Simulation summary

We ran TM on substitutional Nb on the Ge site (Nb_Ge) (4-fold site) in tetragonal Ge3N4 (germanium nitride) [I4_1/amd, no. 141] (on 1 of 12 sublattice sites) (remark: doubtful: the moment doesn't fit the electron count, so bands are partly filled on this k-mesh) and found that its net magnetic moment of the simulation cell (spin only) is 0.750 μ_B and its largest atomic spin magnetic moment is 0.460 μ_B.
We ran PBEsol on Al substituting for Ni in Rb2NiF4 [I4/mmm] (1 in 4) (remark: doubtful: the moment doesn't fit the electron count, so bands are partly filled on this k-mesh) and found that its net magnetic moment of the simulation cell (spin only) is 1.169 μ_B and its largest atomic spin magnetic moment is 1.513 μ_B.
We ran HLE17 on substitutional Pb on the As site (Pb_As) in tetragonal CdAs2 (cadmium diarsenide) [I4_122, no. 98] (on 1 of 16 sublattice sites) and found that its net magnetic moment of the simulation cell (spin only) is 0.999 μ_B and its largest atomic spin magnetic moment is 0.200 μ_B.
We ran r2SCAN on substitutional H on the O site (H_O) (4-fold site) in orthorhombic Zr3GeO8 [Fmm2, no. 42] (on 1 of 16 sublattice sites) and found that its net magnetic moment of the simulation cell (spin only) is 1 μ_B and its largest atomic spin magnetic moment is 0.247 μ_B.
We ran TASK on a neutral Pt-on-Sb antisite in Hf2FePtSb2 [I-42d] (24-atom cell) and found that its net magnetic moment of the simulation cell (spin only) is 3.024 μ_B and its largest atomic spin magnetic moment is 2.259 μ_B.
When a neutral In vacancy in InAsO4 [I41/amd] (36-atom cell) is calculated with r2SCAN (remark: doubtful), the net magnetic moment of the simulation cell (spin only) is 3 μ_B.
When a neutral Ge vacancy (V_Ge) in orthorhombic La2GeS5 [Pbam, no. 55] (32 atoms/cell) is calculated with r2SCAN, the net magnetic moment of the simulation cell (spin only) is 0.000 μ_B and the largest atomic spin magnetic moment is 0.000 μ_B.
We ran r2SCAN on substitutional N on the O site (N_O) (6-fold site) in tetragonal strontium titanate [I4/mcm, no. 140] (on 1 of 24 sublattice sites) and found that its net magnetic moment of the simulation cell (spin only) is 1 μ_B and its largest atomic spin magnetic moment is 0.550 μ_B.
When Rb5SrK2Zn4Ge4 [Cm] (far pair) is calculated with HSE06 (remark: doubtful), the net magnetic moment of the simulation cell (spin only) is 0.000 μ_B.
We ran r2SCAN on substitutional Fe on the In site (Fe_In) in wolframite-type indium vanadate [P2/c, no. 13] (on 1 of 4 sublattice sites) and found that its net magnetic moment of the simulation cell (spin only) is 5 μ_B and its largest atomic spin magnetic moment is 3.922 μ_B.
We ran SCAN on neutral antisite C on the S sublattice (C_S) in orthorhombic LiCNS [Pnma, no. 62] (32 atoms/cell) and found that its net magnetic moment of the simulation cell (spin only) is 2 μ_B and its largest atomic spin magnetic moment is 0.677 μ_B.
We ran r2SCAN on a neutral As interstitial in In4PAs2Sb [I-4] (32-atom cell) and found that its net magnetic moment of the simulation cell (spin only) is 0.926 μ_B and its largest atomic spin magnetic moment is 0.261 μ_B.
We ran r2SCAN on substitutional S on the O site (S_O) in trigonal BaRhSbO6 [P312, no. 149] (5.56% S-doped) and found that its net magnetic moment of the simulation cell (spin only) is 6 μ_B and its largest atomic spin magnetic moment is 0.991 μ_B.
When Bi substituting for As in CaMn2As2 [P-3m1] (1 in 12) is calculated with LDA, the net magnetic moment of the simulation cell (spin only) is 0.052 μ_B and the largest atomic spin magnetic moment is 4.307 μ_B.
When substitutional S on the Br site (S_Br) (3-fold site) in monoclinic Li2CaBr4 [C2/m, no. 12] (on 1 of 20 sublattice sites) is calculated with PBEsol (remark: doubtful: it relaxed to a cell whose proportions differ from the given one's by over 8%), the net magnetic moment of the simulation cell (spin only) is 1 μ_B and the largest atomic spin magnetic moment is 0.607 μ_B.
We ran optB88-vdW on substitutional Re on the Mg site (Re_Mg) in CaIrO3-type magnesium metasilicate (16.7% Re-doped) and found that its net magnetic moment of the simulation cell (spin only) is 1 μ_B and its largest atomic spin magnetic moment is 0.862 μ_B.